First-principles data

At the PBEsol level, MgHgI2 (space group R-3m) shows a direction-averaged hole mass mh (harmonic mean) of 1.359 m0, a c11 of 28.23 GPa, a c12 of 7.22 GPa, a c13 of 0.57 GPa and a c33 of 8.23 GPa.
According to vdW-DF, an atomically thin sheet of Zr3S2Se4 (space group No. 12) (1 monolayer) has a direction-averaged hole mass mh (harmonic mean) of 0.196 m0.
According to optB88-vdW, BaSrAl4S4Se4 (space group No. 21) has a direction-averaged hole mass mh (harmonic mean) of 0.842 m0.
At the r2SCAN level, InGa3AlP5 (space group Imm2) shows a direction-averaged hole mass mh (harmonic mean) of 0.264 m0, a polycrystalline shear modulus in the Voigt-Reuss-Hill approximation of 50.18 GPa, a modulus of elasticity (Hill average) of 125.5 GPa, an isotropic Poisson ratio (VRH) of 0.250 and an empirically predicted hardness HV of 7.577 GPa.
At the HSE06 level, Ba2CN2BrCl (space group No. 1) (remark: doubtful) shows a direction-averaged hole mass mh (harmonic mean) of 7.104 m0.
According to r2SCAN, Al5N3As2 (space group C2) has a direction-averaged hole mass mh (harmonic mean) of 1.375 m0.
At the PBEsol level, Ca6MoWO12 (space group R-3) (remark: doubtful) shows a direction-averaged hole mass mh (harmonic mean) of 3.303 m0.
At the N12 level, Ir4P3N5 (space group No. 1) (remark: doubtful: the gap is so narrow that the bands may be inverted) shows a direction-averaged hole mass mh (harmonic mean) of 0.413 m0.
At the PBEsol level, Mg2ZnS2Se (space group No. 36) shows a direction-averaged hole mass mh (harmonic mean) of 0.579 m0, a polycrystalline shear modulus in the Voigt-Reuss-Hill approximation of 20.17 GPa, a modulus of elasticity (Hill average) of 54.40 GPa, an isotropic Poisson ratio (VRH) of 0.348 and a longitudinal sound velocity vl (polycrystalline) of 5.240 km s⁻¹.
At the r2SCAN level, InGaAl8As8Sb2 (space group No. 6) shows a direction-averaged hole mass mh (harmonic mean) of 0.274 m0 and a formation energy referenced to the R3m phases of InAl4As4Sb and GaAl4As4Sb of -1.061 meV per atom.
According to PBEsol, CsHg2GaSe4 (space group No. 23) has a direction-averaged hole mass mh (harmonic mean) of 1.261 m0, a polycrystalline shear modulus in the Voigt-Reuss-Hill approximation of 8.97 GPa, a modulus of elasticity (Hill average) of 22.82 GPa, an isotropic Poisson ratio (VRH) of 0.272 and a longitudinal sound velocity vl (polycrystalline) of 2.170 km s⁻¹.
According to r2SCAN, AgCdGaTe2Se (space group No. 9) (remark: doubtful) has a direction-averaged hole mass mh (harmonic mean) of 0.189 m0.
At the LDA level, an atomically thin sheet of Mg2Ga2S2Se3 (space group No. 164) (N = 2 layers) shows a direction-averaged hole mass mh (harmonic mean) of 0.355 m0.
At the HSE06 level, CdHg5Te6 (space group No. 157) (remark: doubtful: the gap is so narrow that the bands may be inverted) shows a direction-averaged hole mass mh (harmonic mean) of 0.093 m0.
At the PBEsol+D3 level, Zn3SnSi2O9 (space group No. 5) (remark: doubtful) shows a direction-averaged hole mass mh (harmonic mean) of 1.991 m0.
According to r2SCAN+D3(BJ), SrS2O6 (space group No. 146) (remark: doubtful) has a direction-averaged hole mass mh (harmonic mean) of 2.083 m0.